## m-HfO2, Li_Hf, charge -2, spin 1/2, about C1 symmetry, nucleus: O with 3 Hf at 2.03 to 2.16 Å, 2.8 Å from the atom with the most spin
r²SCAN on HSE06 geometries results
remark: this charge is never the stable one; in a test radical the isotropic part was over 25% off the all-electron value
¹⁷O A_iso: -9.34 MHz
oxygen-17 anisotropic hyperfine constant b, defined by A∥ = a + 2b: -8.37 MHz

## α-quartz SiO2, H_i-Ga_Si pair, charge +1, spin 1/2, about C1 symmetry, nucleus: O with 1 Si at 1.70 Å and 1 Ga at 1.91 Å, with the most spin
r²SCAN on HSE06 geometries results
remark: HSE06, which gave the structure, may spread the hole too far; in a test radical the isotropic part was over 25% off the all-electron value
¹⁷O A_iso: -71.8 MHz
oxygen-17 anisotropic hyperfine constant b, defined by A∥ = a + 2b: -92.4 MHz

## alpha-Al2O3 (space group No. 167), N_O, charge +2, spin 1/2, about C1 symmetry, nucleus: O with 4 Al at 1.88 to 2.08 Å, 2.52 Å from the atom with the most spin
DFT-HSE06 results
¹⁷O A_iso: -7.14 MHz
oxygen-17 anisotropic hyperfine constant b, defined by A∥ = a + 2b: -8.00 MHz
e²qQ/h for ¹⁷O: 2.32 MHz
η: 0.27
site spin magnetisation (Voronoi-cell integration): 0.045 electrons
s-projected spin magnetization within the atom's PAW sphere: 0.001 electrons